Computed values

PuAcO4 in R-3m, No. 166 | r2SCAN | formation energy: -3.41 eV/atom
ReRbF5 in P4/mmm, No. 123 | r2SCAN | formation energy: -2.56 eV/atom
VO in C2/m, No. 12 | r2SCAN | formation energy: -2.22 eV/atom; vs experimental value: VO (Fm-3m): formation enthalpy -2.166 eV/atom (298 K)
VNaCl3 in R-3, No. 148 | r2SCAN+U | formation energy: -1.79 eV/atom